First-principles data

With CAM-B3LYP, we obtain for Cd5Zn3Se6Te2 (space group R3m, no. 160) a calculated energy gap of 2.95 eV. Calculations on CaLaGdCu6 (space group P6_3/mmc, no. 194) with HISS yield an electronic density of states near the Fermi level (within about 0.4 eV) of 0.476 states/eV per atom, a spin polarisation in the vicinity of the Fermi level of 5.26 % and a largest on-site spin moment of 7.239 Bohr magnetons. Calculations on MoN (space group P6_3/mmc, no. 194) (strained +3% in shear between [0001] and [11-20]) with HSE06 yield a calculated energy gap of 0.00 eV. Measurements on unstrained MoN (phase not stated) find a band gap of 0 eV (a metal, no gap). With EAM (force field), we obtain for Mo2Ag2CuAl3 (space group P4mm, no. 99) a volume per atom of 16.5 Å³ per atom. Calculations on BaSiSe3 (space group C2/m, no. 12) with GLLB-SC yield a calculated energy gap of 4.05 eV. Calculations on C6H4BCl3N2Te (space group C2/m, no. 12) with LDA (remark: doubtful: it includes the strain energy of another functional's geometry) yield a formation energy from the elements of -0.31 eV per atom. Calculations on PbMgLa2O5 (space group Immm, no. 71) with PBEsol yield a m_e* of 0.43 m0. Calculations on ZrCu6Al (space group P4/mmm, no. 123) with MACE-MPA-0 (machine-learned potential) yield a formation energy from the elements of -0.08 eV per atom. With vdW-DF-cx, we obtain for Na2MnSnS4 (space group I-4) a calculated energy gap of 1.09 eV. In experiments on NaSn0.5Mn0.5S2 (alloy, trigonal, R-3m), the band gap is 0.7 eV. Calculations on RbKH2I4 (space group I422, no. 97) (I422 site ordering, fraction of unlike pairs = 33%) with r²SCAN yield a formation energy from the elements of -0.98 eV per atom. With PBEsol+U, we obtain for NdAgIn3 (space group I4mm) a net spin moment of 0.62 μB per atom. Calculations on Sc4VP5 (space group Immm, no. 71) with SevenNet-l3i5 (machine-learned potential) yield a compression modulus of 96 GPa. With SOGGA11, we obtain for Ti2TaAl3 (space group Cmmm, no. 65) an electronic density of states near the Fermi level (within about 0.2 eV) of 0.676 states/eV per atom. With HSE06, we obtain for Co5Ge (space group P-3m1) (at 5 GPa) a volume per atom of 11.6 Å³ per atom. With PBEsol, we obtain for A15 Zr3Au a calculated energy gap of 0.00 eV. Experimentally, it has a band gap of 0 eV (a metal, no gap). Calculations on LiTbNiSn (space group F-43m, no. 216) with PBEsol yield a volumetric mass density of 8.401 g cm⁻³, an average distance from each atom to its closest neighbor of 2.804 Å, an a-axis length of 6.474 Å and a mean Tb-site bond distance (CN = 8) of 2.804 Å. Calculations on La4PdO7 (space group C2/m, no. 12) (uniaxially strained by +1% along [001]) with HSE06 yield a calculated direct gap E_g,dir of 2.600 eV, a strain energy per atom of 0.483 meV atom⁻¹ and a uniaxial normal stress (compression negative) of 1.173 GPa. With MS0, we obtain for CaYSe2 (space group P6_3/mmc, no. 194) a formation energy from the elements of -1.94 eV per atom. Calculations on Y5Ge2O12 (space group C2/m, no. 12) with PBEsol yield a volume per atom of 12.5 Å³ per atom. Calculations on CaCu2Se2 (space group P-3m1, no. 164) with WC yield a calculated energy gap of 0.53 eV. With HSE06+D3, we obtain for SnSc6Te10 (space group R-3m, no. 166) ((0001) plane strained biaxially by -1.5%) a calculated energy gap of 0.55 eV. With HSEsol, we obtain for Ba3Tb2O5Cl2 (space group I4/mmm, no. 139) ((110) plane strained biaxially by +1.2%) (remark: doubtful: the k-points may have missed a band edge, or a crossing of bands) a calculated energy gap of 3.38 eV. Calculations on TlAlPo2 (space group I4/mcm) (+3% biaxial strain in the (001) plane) with PBEsol yield a volume per atom of 32.9 Å³ per atom. Calculations on B2 InTe with HSE06 (remark: doubtful: the k-mesh, or the interpolation on it, may be too coarse) yield an electronic density of states near the Fermi level (within about 0.2 eV) of 0.492 states/eV per atom. With rSCAN, we obtain for Rb3SbSeTe3 (space group R3m, no. 160) an orientationally averaged effective hole mass (harmonic average) of 1.080 m0. With MACE-MPA-0 (machine-learned potential), we obtain for CeCuPO (space group R-3m, no. 166) a single-crystal elastic constant C44 of 63.81 GPa, a Voigt-Reuss-Hill Poisson ratio ν_VRH of 0.283, a v_L (polycrystal) of 5.567 km/s, an aggregate shear-wave velocity V_S of 3.062 km/s and a Debye temperature Θ_D from the average sound velocity of 400.1 K. With rVV10+SOC, we obtain for Mg4MnSTe4 (space group I-4) a net spin moment of 0.50 μB per atom. With DD-PBE0, we obtain for C2H4O2SSe (space group Pc) (-3% uniaxial strain along [010]) a calculated direct gap E_g,dir of 6.273 eV. With PBEsol, we obtain for MgMnSe2 (space group P-4m2, no. 115) ((001) plane strained biaxially by +2%) a net spin moment of 1.25 μB per atom. Calculations on C38H22 (space group P2_1/c, no. 14) (under 2 GPa) with LDA yield a calculated direct gap E_g,dir of 1.299 eV. Calculations on Ag2LiSbS4 (space group I-42m, no. 121) with PBEsol yield a volume per atom of 22.9 Å³ per atom. With HSE06, we obtain for PuF3 (space group P6_3/mmc, no. 194) (uniaxial [11-20] strain of +2.4%, laterally clamped) a largest on-site spin moment of 4.454 Bohr magnetons.